Calculated properties

O vacancy with added Cl near the interface of orthorhombic Hf0.5Zr0.5O2(100) on amorphous SiO2, depth into orthorhombic Hf0.5Zr0.5O2 from interface 1: 0.7 Å
functional: r²SCAN
remark: one site in one model; the same calculation in HSE06 missed its lab check
CTL (+1/0) relative to the o-Hf0.5Zr0.5O2 VBM: 4.38 eV

interstitial H near the interface of orthorhombic Hf0.5Zr0.5O2(100) on amorphous Al2O3, 2.5 Å into the amorphous Al2O3 from interface 2, bonded to 1 O at charge +1, bonded to 2 Al at charge -1
functional: r²SCAN
remark: one site in one model; one charge is only metastable; the same calculation in HSE06 missed its lab check
CTL (+1/0) relative to the o-Hf0.5Zr0.5O2 VBM: 5.08 eV